First-principles data

At the r2SCAN level, dolomite CaMg(CO3)2 in R-3 shows a formation enthalpy of -2.33 eV atom⁻¹. Measurements on it find a formation enthalpy of -2324.5 kJ/mol (dolomite, 298 K, calorimetry).
At the r2SCAN level, CoIn in P6/mmm, no. 191 shows a formation enthalpy of 0.01 eV atom⁻¹.